Calculated properties

Compound	System	Functional	Remark	Result
reaction Ni(CH2CHCH2)(Cp)* → Ni(Cp)* + CH2CHCH2* on Al/Ni-terminated NiAl(110) precovered with 12.8 Al per nm²	0.94 nm² of surface per periodic cell	r²SCAN+rVV10//rev-vdW-DF2	the same calculation in rev-vdW-DF2 missed its lab check on clean surfaces' barriers; the surface itself rearranges; the barrier may be far too high, as the path may not begin at the reactant's lowest pose	activation barrier from the adsorbed reactant 1.75 eV
reaction Rh(C2H4)2(Cp)* → Rh(cyclo[CCHCHCHCH])(C2H4)2* + H* on Rh(211) precovered with 7.9 NH per nm²	1.78 nm² of surface per periodic cell	r²SCAN+rVV10//rev-vdW-DF2	the same calculation in rev-vdW-DF2 missed its lab check on clean surfaces' barriers; the slab's lower magnetic state isn't used	activation barrier from the adsorbed reactant 0.85 eV; energy of the transition state relative to the gas-phase reactant -0.22 eV